Computed values

compound & space group & system & method & r²SCAN adsorption energy E_ads of molecularly adsorbed CO2 [eV] \\
\hline
Co3Bi2S2 & I213 & (110) surface & r²SCAN & -0.46 \\
Mn3SnBi & Pnma & (011) surface & r²SCAN & -1.01 \\
Ni8In3GaN2 & P21/m & (001) surface & r²SCAN & -0.15 \\
Na4Bi2S & I4/mmm & (101) surface & r²SCAN & -0.77 \\
Na2Hg3In & P-6m2 & (0001) surface & r²SCAN & -0.09 \\
Er2Pt9Ga3 & Cmcm & (110) surface & r²SCAN & -0.84 \\
Mg4Co7P6 & Im-3m & (111) surface & r²SCAN & -1.18 \\
Pd5PtSnSi2 & Pm & (21-1) surface & r²SCAN & -0.15 \\
SrSnBi2 & P4/mmm & (111) surface & r²SCAN & -0.32 \\
Zr3As3Te & I-43m & (100) surface & r²SCAN & -0.32 \\
Li2Pd4GeSi & P21/m & (001) surface & r²SCAN & -0.52 \\
MnNi3Sn2 & P-3m1 & (11-20) surface & r²SCAN & -0.15 \\
MgCu3 & R3m & (0001) surface & r²SCAN & -0.46 \\
KPtSn & Pnma & (101) surface & r²SCAN & -1.42 \\